Computed values

According to DFT (LDA), AlPb2NbO6 (Pmm2) (on the lattice of ScPb2NbO6) has a harmonic mean of the directional hole effective masses of 0.722 m₀.
According to DFT-PBE, a 2D form of CrI2 (remark: doubtful) has a harmonic mean of the directional hole effective masses of 0.705 m₀.
According to DFT-r2SCAN, HfO8Ti2Zr (Pm) (remark: doubtful) has a harmonic mean of the directional hole effective masses of 1.862 m₀.
At the TPSS level, CsCuO2 (Cmcm) (-1.5% biaxial strain in the (001) plane) (remark: doubtful) shows a harmonic mean of the directional hole effective masses of 3.405 m₀.
At the revTPSS level, HfO8SiSn2 (Cmmm) (biaxial ε_∥ = +3%, (001) plane) shows a harmonic mean of the directional hole effective masses of 1.905 m₀, a strain energy E_s of 19.29 meV/atom and an average of the two in-plane principal stresses (tension taken as positive) of 9.397 GPa.
According to GLLB-SC, BeCd2Se2Te (P3m1) has a harmonic mean of the directional hole effective masses of 0.296 m₀.
According to DFT-PBE, Ba2O6SnZr (P4/mmm) (remark: doubtful) has a harmonic mean of the directional hole effective masses of 1.186 m₀.
According to r2SCAN+D3(BJ)-ATM, AlGaInO6Y (R3) has a harmonic mean of the directional hole effective masses of 2.273 m₀.
According to DFT-PBEsol, Al2Ga2O8Si (C2/m) (ε_[100] = +0.8%, uniaxial) has a harmonic mean of the directional hole effective masses of 3.506 m₀, a strain energy E_s of 0.250 meV/atom and a uniaxial stress σ (positive in tension) of 1.274 GPa.
At the DFT-PBE level, S4SeZn5 (R3m) (ε_[11-20] = -1.5%, uniaxial) shows a harmonic mean of the directional hole effective masses of 0.400 m₀, a strain energy E_s of 1.368 meV/atom and a uniaxial stress σ (positive in tension) of -1.319 GPa.
According to WC, BaMgNNa2O8P (P3) (ε_[11-20] = +3.6%, uniaxial) (remark: doubtful) has a harmonic mean of the directional hole effective masses of 3.536 m₀.
At the DFT-r2SCAN level, HfO6Pb2Ti (P4/mmm) (under 3 GPa pressure) shows a harmonic mean of the directional hole effective masses of 0.457 m₀.
According to MS2, Ge2O8SiSn (P-1) has a harmonic mean of the directional hole effective masses of 1.370 m₀.
At the PBEsol+D3(BJ) level, orthorhombic CaH2 shows a harmonic mean of the directional hole effective masses of 1.642 m₀.
At the rSCAN level, cubic BaO3Ti (Pm-3m) shows a harmonic mean of the directional hole effective masses of 1.163 m₀.
At the DFT-PBE level, CdMg6O8Zn (C2/m) (ε_[100] = +0.75%, uniaxial) shows a harmonic mean of the directional hole effective masses of 1.061 m₀, a strain energy E_s of 0.415 meV/atom and a uniaxial stress σ (positive in tension) of 1.961 GPa.
According to revPBE, AlCu2InTe4 (I-4) has a harmonic mean of the directional hole effective masses of 0.168 m₀.
According to LAK, Al2InN3 (Cc) (under biaxial strain of +1.5% in the (010) plane, other dimensions fixed) (remark: doubtful) has a harmonic mean of the directional hole effective masses of 0.824 m₀.
At the DFT-PBE level, S2Se2TeZn5 (R3m) (remark: doubtful: the gap is so narrow that the bands may be inverted) shows a harmonic mean of the directional hole effective masses of 0.253 m₀.
According to DFT-PBE, AlGaO3 (R3c) has a harmonic mean of the directional hole effective masses of 1.553 m₀.
According to DFT-PBE, GeSi (Pmm2) (biaxial ε_∥ = +1.5%, (001) plane) has a harmonic mean of the directional hole effective masses of 0.150 m₀, a strain energy E_s of 4.355 meV/atom and an average of the two in-plane principal stresses (tension taken as positive) of 2.065 GPa.
At the PBE+U level, HfTi3O8 (Cmmm) shows a harmonic mean of the directional hole effective masses of 2.162 m₀.
At the DFT-PBE level, AlGaP2 (Pmn21) (at the lattice parameters of GaAlAs2) shows a harmonic mean of the directional hole effective masses of 0.211 m₀.
At the DFT-PBEsol level, GeSi15 (Amm2) (biaxial ε_∥ = +1%, (010) plane) shows a harmonic mean of the directional hole effective masses of 0.213 m₀, a strain energy E_s of 2.576 meV/atom and an average of the two in-plane principal stresses (tension taken as positive) of 2.011 GPa.